crystal & space group & system & method & cubic force at classical thermal amplitudes (% of harmonic) & percent of heat-carrying phonon scattering due to four-phonon processes & percentage of lattice thermal conductivity from wave-like tunnelling \\
\hline
zirconium titanate & P2/c & 600 K & r²SCAN & 18 & 11 & 25 \\
Al5O3N3 & Pmm2 & 300 K & r²SCAN & 13 & 5 & 0.00 \\
barium niobium gallium silicate & P321 & 300 K & r²SCAN & 16 & 9 & 14 \\
YScO2S & P4mm & at 600 K & r²SCAN & 20 & 13 & 4 \\
Nb2Co2AlBi & I-42d & 600 K & r²SCAN & 16 & 4 & 4 \\
BaMg2O3 & Immm & at 600 K & r²SCAN & 21 & 14 & 12 \\
GeSiSe3 & P-31m & 600 K & r2SCAN+rVV10 & 25 & 12 & 15 \\
InCrSbO6 & P42nm & at 600 K & r2SCAN+U & 20 & 6 & 12 \\